Within DFT (PBEsol), ordered Cs0.2K0.8H in C2/m, monoclinic is found to have a formation energy from the elements of -0.20 eV atom⁻¹.
Ta4W2Mo3 in P-3m1, trigonal was studied in r2SCAN meta-GGA, where its formation energy from the elements equals -0.15 eV atom⁻¹.